Hf2V3Fe in R-3m / SOGGA / density of electronic states g(E) within roughly 0.4 eV on either side of the Fermi level: 1.016 states/eV per atom
Co₈Pt in I4/mmm, tetragonal / r²SCAN+rVV10 / density of electronic states g(E) within roughly 0.4 eV on either side of the Fermi level: 0.801 states/eV per atom / spin polarisation of the electronic states near the Fermi level: -66.50 % / largest local magnetic moment (spin contribution): 1.996 μ_B
TiIr2Cu in P4/mmm, Pd substituting for Cu, 1 in 8 / BEEF-vdW / density of electronic states g(E) within roughly 0.4 eV on either side of the Fermi level: 0.773 states/eV per atom
GaAlNAs in Cm, monoclinic, tin atom occupying a gallium lattice site (next to 3 N), substituted fraction x = 1/9 / r2SCAN / density of electronic states g(E) within roughly 0.4 eV on either side of the Fermi level: 0.106 states/eV per atom